First-principles data

Crystal; Symmetry; Case; Functional; Remark; Highest Γ-point phonon frequency [cm⁻¹]; measured
lithium scandium telluride LiScTe2; P-3m1; -; LDA; without LO-TO splitting; 322; -
intermetallic PtAg2Cu3; P2/m; lattice parameters set to NiAg2Cu3 values; SevenNet-l3i5 (machine-learned potential); without LO-TO splitting; 248; -
Ba2As; I4/mmm; -; PBEsol; without LO-TO splitting; 140; -
intermetallic MgLi5; P-62m; -; HSE06; without LO-TO splitting; 315; -
HfSeH2; R3m; -; vdW-DF3-opt1; without LO-TO splitting; 1414; -
perovskite KMgF3; Pm-3m; +3.38% shear strain between [001] and [110]; r2SCAN; without LO-TO splitting; 490; unstrained KMgF3 (cubic perovskite, Pm-3m): highest zone-centre phonon = 498 cm⁻¹ (highest of three infrared-active f1u modes, infrared absorption)
PtGaGe; F-43m; -; PBEsol; without LO-TO splitting; 165; -
titanium nickel silicide TiNi2Si2; I4/mmm; -; HSE06; without LO-TO splitting; 559; -
hafnium niobium oxide HfNbO4; I4_1md; -; PBEsol; without LO-TO splitting; 707; -
intermetallic MgNi2In; P6_3/mmc; -; PBEsol; without LO-TO splitting; 320; -
Ti3SeS; Cmcm; -; r2SCAN; without LO-TO splitting; 367; -
yttrium nickel gold carbide Y2NiAuC; P4/mmm; -; HSE06; without LO-TO splitting; 704; -
Ti4NO; P2/m; -; r2SCAN; without LO-TO splitting; 571; -
ordered CaS0.25Se0.75; Cmmm; -3.6% (001) biaxial strain; r2SCAN; without LO-TO splitting; 283; -
Ra2YSbO6; Fm-3m; -; r2SCAN; without LO-TO splitting; 722; -
ZnAl2ZrN4; Pm; -; r2SCAN; without LO-TO splitting; 761; -